Computed values

Q: What does HISS give for a Mn-on-Al substitution in wurtzite aluminum nitride (space group P6₃mc, No. 186) (net magnetization 4 μB (q = 0), 5 μB (q = -1)) (remark: such values missed their lab check)?
A: The vertical emission energy if radiative (electron capture at charge 0) is 3.17 eV, the vertical photoionization energy (electron release from charge -1) is 5.01 eV, the vertical emission energy if radiative (hole capture at charge -1) is 1.61 eV and the vertical photoionization energy (hole release from charge 0) is 3.45 eV.

Q: What does RPBE//rev-vdW-DF2 give for cyclo[CCHCHCHCH] adsorbed on Ni-terminated δ-Ni2Si(100) (axes b < a < c) precovered with 15.3 Si per nm² (1.05 nm² cell) (remark: the same calculation in rev-vdW-DF2 missed its lab check on clean surfaces)?
A: The formation energy (against CH4(g) and H2(g)) is 6.92 eV and the change in adsorption energy from the clean surface (positive if weaker) is -0.04 eV.

Task: estimate the PBEsol on HSE06 geometries result for the complex formed by a Hf-on-Zr substitution and a N-on-O substitution in m-zirconia (charge +2, spin 1/2, on the O site with 3 Zr at a mean 2.09 Å, about C1 symmetry, nucleus: Zr with 7 O at 2.03 to 2.29 Å, 3.12 Å from the atom with the most spin).
Answer: quadrupole coupling eQVzz/h of ⁹¹Zr -34.2 MHz and net spin on the atom (in its Voronoi cell) 0.014 electrons

Q: What does PBEsol on r2SCAN geometries give for K diffusion via vacancies in RuSi (ruthenium monosilicide) (space group Pm-3m, No. 221) (replacing silicon, with a silicon-site vacancy as its partner) (remark: the same calculation in r2SCAN missed its lab check; may not be converged with the cell's size)?
A: The activation energy of diffusion at a fixed vacancy concentration is 2.17 eV.

Task: estimate the harmonic transition-state theory on optB88-vdW//rev-vdW-DF2 result for the reaction SiH2Cl2* → SiH2Cl* + Cl* on Co/Si-terminated CoSi(100) precovered with 3.4 CO per nm² (1.17 nm² cell) (remark: the same calculation in rev-vdW-DF2 missed its lab check on clean surfaces' barriers; the barrier may be too high, as the path starts above the reactants' lowest state).
Answer: log10 of the forward rate constant in s⁻¹ (200 °C) 5.4, log10 of the forward rate constant in s⁻¹ (300 °C) 6.7, log10 of the forward rate constant in s⁻¹ (400 °C) 7.6, log10 of the backward rate constant in s⁻¹ (300 °C, per site at unit coverages) 5.6 and log10 of the reaction probability per collision from the gas (300 °C, if the layer doesn't block it) 0.0

Task: estimate the DD-r2SCAN result for Hf on Si's site next to interstitial Na in α-quartz SiO2 (space group P3221) (net spin 0 μB at charge +1 and 1 μB at charge 0) (remark: one charge is never the lowest (negative U); such values missed their lab check).
Answer: relaxation energy (charge +1, from the geometry of charge 0) 1.72 eV, Huang Rhys factor (charge +1, from the geometry of charge 0) 65, effective phonon energy (charge +1, along the +1/0 configuration coordinate) 22 meV, effective phonon energy (charge 0, along the +1/0 configuration coordinate) 26 meV and emission width at 0 K (hole capture at charge 0) 0.62 eV

Task: estimate the RPBE//r2SCAN+rVV10 result for the etch step (*Ge)(*Si)(*SiF)GeF + HF(g) → (*Ge)(*SiF)GeF2 + *SiH (HF breaking the Ge-Si back bond) on fluorine-passivated Si₀.₅Ge₀.₅(100)-2×1 surface with a single F bonded to every dimer atom (reactive Ge (initial bond lengths to F, Si, Si, Ge of 1.75, 2.40, 2.47, 2.44 Å), scission of the 2.40 Å bond, 1.22 nm² supercell) (remark: not checked against measurements; one random arrangement of the alloy).
Answer: adsorption energy before reaction (negative if bound) -0.13 eV and reaction energy (from the separated reactants to the product) 0.40 eV

Task: estimate the r2SCAN ΔSCF on HSE06 geometries result for a Si atom (bonded to 1 H at 1.60 Å, 1 O at 1.61 Å and 2 Si at 2.34 to 2.38 Å; bonded to the added H; 1.0 Å into the Si from the interface) at interstitial H (charge +1; 1.3 Å into the Si from the interface) in a stack of Si(110) with an overlayer of SiO₂ (remark: atoms' shifts narrowly missed their lab check; one small model of the interface; a final state kept from drawing electrons into an empty level; the frozen core made Si's shifts 12% too large in test molecules).
Answer: core-level Si 2p binding-energy shift (relative to the mean line inside the Si without the defect) 2.10 eV

Q: What does r²SCAN give for an O atom (bonded to 2 In, 1 Ga and 1 Zn; 3.25 Å from the defect) at an O vacancy (charge 0; the missing O was bonded to 1 In and 3 Zn; nearest metals In at 1.8 Å, Zn at 1.9 Å, Zn at 2.1 Å, Zn at 2.7 Å and Zn at 3.7 Å) in amorphous mixed oxide of indium, gallium and zinc in the atomic proportions 5:1:6 (remark: such values missed their lab check; a learned potential made the glass)?
A: The quadrupole coupling C_Q of ¹⁷O is 2.67 MHz and the field-gradient asymmetry η is 0.76.

Q: What does HSE06+D3(BJ)//r2SCAN+rVV10 give for a single Mn adatom on monolayer h-BN under 1.5% of biaxial tension (remark: the same calculation in r2SCAN+rVV10 missed its lab check on metal adatoms)?
A: The adsorption energy from the free atom (negative if bound) is -0.305 eV.

Q: What does rev-vdW-DF2 give for an ordered monolayer of the phosphonic acid C6H6F9O3P (R-PO(OH)2 → RPO3H* + ½ H2, R = 1H,1H,2H,2H-perfluorohexyl) on bare Al(111) (2.42 molecules per nm², 1 per cell) (remark: this kind of calculation missed its lab check)?
A: The monolayer thickness (from the uncoated surface's top atom to the molecules', not counting H) is 8.8 Å.

Q: What does HSE06 on r2SCAN geometries give for a Zn atom (bonded to 4 O; 3.53 Å from the defect) (the higher in coupling of 2 such) at an O vacancy (charge 0; the missing O was bonded to 3 In; nearest metals In at 1.9 Å, In at 2.0 Å, In at 2.6 Å, Ga at 2.7 Å and Ga at 3.2 Å) in amorphous mixed oxide of indium, gallium and zinc in the atomic proportions 2:1:3 (remark: such values missed their lab check; a learned potential made the glass; the sign means little, as η is near 1)?
A: The quadrupole coupling C_Q of ⁶⁷Zn is 26.1 MHz.